According to harmonic transition-state theory on RPBE//rev-vdW-DF2, cyclo[CCH(O)CH2CHCHCH]* + * → cyclo[CCH(O)CHCHCHCH]* + H* over Ru(10-11) has a log10 of the forward rate coefficient in s⁻¹ at 200 °C of 8.9, a log10 of the forward rate coefficient in s⁻¹ at 300 °C of 9.6, a log10 of the forward rate coefficient in s⁻¹ at 400 °C of 10.1 and a log10(k_rev/s⁻¹) at 300 °C, per site at unit coverages of 5.4.